Calculated properties

| Crystal | Symmetry | Case | Method | Remark | Result |
|---|---|---|---|---|---|
| La1 Lu1 O2 | #166 | (11-20) surface, thickness t = 8.4 Å | WC | - | DOS within ~0.2 eV of E_F 0.516 states/eV per atom |
| LaYIrGa | Amm2 | (010) surface, 4.2 Å film | BLYP | - | DOS within ~0.2 eV of E_F 0.829 states/eV per atom |
| TiAuZn2 | - | (110) film, about 9 Å thick, with Cd for the outermost Zn | DFT-PBEsol | - | DOS within ~0.2 eV of E_F 0.585 states/eV per atom |
| Sn1 Ti3 | #139 | (100) surface, thickness t = 8.0 Å | DFT-HSE06 | - | DOS within ~0.2 eV of E_F 0.618 states/eV per atom |
| Al2 Ni2 Y1 | #139 | (100) surface, thickness t = 3.9 Å | DFT-PBEsol | - | DOS within ~0.2 eV of E_F 1.098 states/eV per atom |
| Co1 Ge1 Ni1 Zn1 | #216 | (110) surface, thickness t = 4.0 Å | DFT-r2SCAN | - | DOS within ~0.2 eV of E_F 0.435 states/eV per atom; near-E_F spin polarization -15.03 %; largest on-site spin moment 1.759 Bohr magnetons |
| Ir1 Rh1 Ti4 | #123 | - | optB88-vdW | - | DOS within ~0.2 eV of E_F 0.437 states/eV per atom |
| Al4 Ni1 Pt2 | #166 | (10-10) surface, thickness t = 6.0 Å | DFT-PBEsol | - | DOS within ~0.2 eV of E_F 0.428 states/eV per atom |
| Co2 Ni7 Pt2 | #12 | (100) surface, thickness t = 11.4 Å | DFT-PBEsol | - | DOS within ~0.2 eV of E_F 1.350 states/eV per atom; near-E_F spin polarization -68.22 %; largest on-site spin moment 1.969 Bohr magnetons |
| Mg3Y2 | P4/mmm | (110) surface, 7.9 Å film | DFT-r2SCAN | - | DOS within ~0.2 eV of E_F 1.001 states/eV per atom |
| rock-salt GaTe | - | (001) surface, thickness t = 17.4 Å | vdW-DF-cx | - | DOS within ~0.2 eV of E_F 0.391 states/eV per atom |
| Al2 Cu1 Sc3 | - | (101)-oriented slab, thickness ≈ 12 Å, indexed as {310} in the underlying cubic cell, In substituted for the outermost Al | DFT-PBEsol | - | DOS within ~0.2 eV of E_F 0.692 states/eV per atom |
| Ca3 Y1 | #129 | (001) surface, thickness t = 21.5 Å | DFT-r2SCAN | - | DOS within ~0.2 eV of E_F 1.244 states/eV per atom |
| Ag1 Au1 Mn1 | #107 | (110) surface, thickness t = 7.1 Å | DFT (LDA) | - | DOS within ~0.2 eV of E_F 0.574 states/eV per atom; near-E_F spin polarization -30.29 %; largest on-site spin moment 4.128 Bohr magnetons |
| In1 Sc1 Zr1 | #194 | (10-10) surface, thickness t = 8.6 Å | vdW-DF2 | doubtful: the cells may differ in a second way, such as a distortion that only some of them made, so their differences needn't come from the stated change | DOS within ~0.2 eV of E_F 1.271 states/eV per atom |
| As1 Sc2 Se1 | #166 | (11-20) surface, thickness t = 5.7 Å | r²SCAN+SOC | - | DOS within ~0.2 eV of E_F 0.445 states/eV per atom |
| Au2 Ga5 | #15 | (001) surface, thickness t = 7.4 Å | DFT-HSE06 | - | DOS within ~0.2 eV of E_F 0.327 states/eV per atom |
| Nb5Se4 | I4/m | (110) surface, 7.0 Å film | r²SCAN+SOC | doubtful: the average over energy may be far from the value at the Fermi level itself, and can even change the other way | DOS within ~0.2 eV of E_F 0.712 states/eV per atom |
| Co1 Ge2 Ir1 | #225 | (110) surface, thickness t = 8.5 Å | DFT-r2SCAN | - | DOS within ~0.2 eV of E_F 0.505 states/eV per atom; largest on-site spin moment 1.530 Bohr magnetons |
| Ir4 Nb5 Pd1 | #123 | (110) surface, thickness t = 4.0 Å | DFT-PBEsol | - | DOS within ~0.2 eV of E_F 1.117 states/eV per atom |
| MgIrZn | I4mm | (110) surface, 8.9 Å film | r²SCAN+SOC | - | DOS within ~0.2 eV of E_F 0.575 states/eV per atom |
| Ti3Zr2C2N3 | C2/m | (100) surface, 9.0 Å film | DFT-PBEsol | - | DOS within ~0.2 eV of E_F 0.419 states/eV per atom |
| Ga2 Mg1 Zn6 | #71 | (010) surface, thickness t = 14.9 Å | DFT-PBEsol | - | DOS within ~0.2 eV of E_F 0.300 states/eV per atom |
| Co2 Ni3 Pt1 | #38 | (010) surface, thickness t = 3.9 Å | DFT-r2SCAN | - | DOS within ~0.2 eV of E_F 0.888 states/eV per atom; near-E_F spin polarization -64.59 %; largest on-site spin moment 2.207 Bohr magnetons |
| Cu1 Rh5 | #123 | (101) surface, thickness t = 5.2 Å | r²SCAN+SOC | - | DOS within ~0.2 eV of E_F 1.692 states/eV per atom |
| Cu2 Sn1 Sr1 | #194 | (11-20) surface, thickness t = 8.8 Å | DFT-PBEsol | - | DOS within ~0.2 eV of E_F 0.455 states/eV per atom |
| Bi2 Ca1 Nb1 O8 | #65 | (010) surface, thickness t = 3.6 Å | DFT-r2SCAN | - | DOS within ~0.2 eV of E_F 0.527 states/eV per atom |
| Co5 Fe3 | #156 | (11-20) surface, thickness t = 3.7 Å | DFT-PBEsol | - | DOS within ~0.2 eV of E_F 1.026 states/eV per atom; near-E_F spin polarization -61.77 %; largest on-site spin moment 2.955 Bohr magnetons |
| Al6 Fe1 Ge2 | #189 | (10-10) surface, thickness t = 5.8 Å | v2-sregTM | - | DOS within ~0.2 eV of E_F 0.343 states/eV per atom |
| C1 Hf2 N2 Nb1 | #107 | - | DFT-PBEsol | - | DOS within ~0.2 eV of E_F 0.291 states/eV per atom |
| Cr1 Ir1 Ni1 | #11 | (010) surface, thickness t = 4.2 Å | DFT-PBEsol | - | DOS within ~0.2 eV of E_F 1.208 states/eV per atom |
| Ag1 Pr1 Sb2 | #129 | (101) surface, thickness t = 8.0 Å | DFT-PBEsol | - | DOS within ~0.2 eV of E_F 2.041 states/eV per atom; near-E_F spin polarization 83.90 %; largest on-site spin moment 2.179 Bohr magnetons |